{"compound": "rhombohedral perovskite BiAlO3", "method": "r2SCAN", "volume [Å³ per atom]": 11.1}
{"compound": "Fe2Ir3", "space_group": "R-3m", "method": "r2SCAN", "volume [Å³ per atom]": 13.5}
{"compound": "SrLa3Ni2N4", "space_group": "Amm2", "system": "double counting: fixed, bands: pbesol, kelvin: 600", "method": "PBEsol+DMFT at 600 K with a fixed double counting, paramagnetic", "paramagnet's gap by DMFT [eV]": 0.0, "mass enhancement by DMFT": 2.08, "electronic heat capacity coefficient γ by DMFT, per formula unit [mJ/(mol K²)]": 32.3, "paramagnet's largest lasting local moment along one axis by DMFT [μB]": 0.52, "largest instantaneous local moment along one axis by DMFT [μB]": 1.11}
{"compound": "Sm2CrNiSi4(1 0 3) surface", "space_group": "Pmmn", "method": "r2SCAN", "surface energy [J/m²]": 1.45}
{"compound": "ZnAl2SiO6", "space_group": "Imma", "method": "r2SCAN", "density [g/cm³]": 4.31, "energy above competing phases [meV/atom]": 42, "cohesive energy [eV/atom]": 5.93}
{"compound": "Hg2SeS4", "space_group": "C2", "method": "HSE06", "theoretical least direct gap [eV]": 2.37, "theoretical band gap with spin-orbit coupling [eV]": 2.30}
{"compound": "Y2TiN2", "space_group": "P63/mmc", "method": "r2SCAN", "volume [Å³ per atom]": 16.5}
{"compound": "Cr3C2", "space_group": "Pnma", "method": "r2SCAN", "formation energy [eV per atom]": 0.00, "observed": "formation enthalpy = -87.8 kJ/mol (orthorhombic, 298 K)"}
{"compound": "Pt2TeSe4", "space_group": "P21/m", "method": "r2SCAN+rVV10", "formation energy [eV per atom]": -0.33}
{"compound": "TaNb2C3", "space_group": "P63/mcm", "method": "r2SCAN", "net magnetic moment [μB per atom]": 0.00}
{"compound": "InTiN2", "space_group": "R-3m", "method": "r2SCAN", "density [g/cm³]": 7.05, "energy above competing phases [meV/atom]": 375, "cohesive energy [eV/atom]": 4.83, "states at Fermi level [per eV per atom]": 0.27}
{"compound": "In2AlAsP2", "space_group": "P1", "method": "r2SCAN+rVV10", "density [g/cm³]": 4.46, "energy above competing phases [meV/atom]": 20, "cohesive energy [eV/atom]": 3.66}
{"compound": "Sr2AgF7", "space_group": "P-1", "method": "r2SCAN", "formation energy [eV per atom]": -2.99}
{"compound": "Zn4Te3Se", "space_group": "I-42m", "method": "r2SCAN", "theoretical band gap [eV]": 1.69}
{"compound": "Te15O32F24", "space_group": "P1", "method": "HSE06", "formation energy [eV per atom]": -1.30}
{"compound": "Na2W4O13", "space_group": "P-1", "method": "QSGW with the vertex", "band gap by QSGW with the vertex [eV]": 5.88, "least direct gap by QSGW with the vertex [eV]": 5.92}